According to DFT (r2SCAN), C15 YRh2 has a modulus of elasticity in shear of 66 GPa and a Young's modulus of 175 GPa.
At the r2SCAN+rVV10 level, HgTe in F-43m shows a modulus of elasticity in shear of 13 GPa and a Young's modulus of 36 GPa. In the lab, it shows a shear modulus of 14.6 GPa (290 K, Hill average from single-crystal stiffnesses) and a Young's modulus of 39.4 GPa (290 K, Hill average from single-crystal stiffnesses).
At the DFT (r2SCAN) level, Mg2AgAu4Pb in P6_3/mmc shows a modulus of elasticity in shear of 15 GPa and a Young's modulus of 41 GPa.
At the DFT (r2SCAN) level, SrCrHO2 in P4/mmm shows a modulus of elasticity in shear of 104 GPa and a Young's modulus of 251 GPa.
According to DFT (PBE), ZrNb3 in Fm-3m has a modulus of elasticity in shear of 18 GPa and a Young's modulus of 53 GPa. When Nb0.75Zr0.25 (alloy, Im-3m) is measured, the Young's modulus is 84.8 GPa (polycrystal, 300 K, 0.25 mm wire).
According to r2SCAN+rVV10, VReO6 in P1 has a modulus of elasticity in shear of 47.2 GPa and a Young's modulus of 108 GPa.
At the DFT (r2SCAN) level, CaNiGa2 in Cmcm shows a modulus of elasticity in shear of 39 GPa and a Young's modulus of 98 GPa.
According to DFT (r2SCAN), SrEuCo4As4 in Cmmm has a modulus of elasticity in shear of 38 GPa and a Young's modulus of 96 GPa.
According to DFT (r2SCAN), NbCoGeH in P4/nmm has a modulus of elasticity in shear of 99 GPa and a Young's modulus of 255 GPa.
According to DFT (PBE), Heusler ScCu2Ga in Fm-3m has a modulus of elasticity in shear of 38.2 GPa and a Young's modulus of 102 GPa.
At the DFT (r2SCAN) level, ScZnSi in I-4m2 (no spin) shows a modulus of elasticity in shear of 53 GPa and a Young's modulus of 134 GPa.
At the DFT (r2SCAN) level, Re4CoIr in Amm2 shows a modulus of elasticity in shear of 182.7 GPa and a Young's modulus of 469 GPa.
At the r2SCAN+rVV10 level, HgMnF6 in R-3 shows a modulus of elasticity in shear of 15 GPa and a Young's modulus of 39 GPa.
According to DFT (r2SCAN), CaTiN2 in P2/c has a modulus of elasticity in shear of 116 GPa and a Young's modulus of 275 GPa.
At the r2SCAN+rVV10 level, AuMo2S4Br in Pmc2_1 shows a modulus of elasticity in shear of 20 GPa and a Young's modulus of 51 GPa.
According to DFT (r2SCAN), CsCd4Bi3 in P4/mmm has a modulus of elasticity in shear of 9 GPa and a Young's modulus of 25 GPa.
According to r2SCAN+U, double perovskite Tl2NiMnO6 has a modulus of elasticity in shear of 77 GPa and a Young's modulus of 203 GPa.
At the DFT (PBE) level, Ti5B4N3 in P-3m1 shows a modulus of elasticity in shear of 199 GPa and a Young's modulus of 477 GPa.
At the DFT (r2SCAN) level, sodium perrhenate (NaReO4) in Cmcm shows a modulus of elasticity in shear of 7 GPa and a Young's modulus of 18 GPa.
At the DFT (r2SCAN) level, ordered Na0.5Li0.5AuGe in Imm2 shows a modulus of elasticity in shear of 21 GPa and a Young's modulus of 57 GPa.
According to DFT (r2SCAN), Os2SbAsTe2 in P-1 has a modulus of elasticity in shear of 92.4 GPa and a Young's modulus of 225 GPa.
According to DFT (r2SCAN), Ba2Ca3Si7 in P-62m has a modulus of elasticity in shear of 37 GPa and a Young's modulus of 92 GPa.
According to DFT (r2SCAN), La2Au2Cd in P4/mbm has a modulus of elasticity in shear of 22 GPa and a Young's modulus of 60 GPa.
According to DFT (r2SCAN), FeNiGe in Cmcm has a modulus of elasticity in shear of 65 GPa and a Young's modulus of 170 GPa.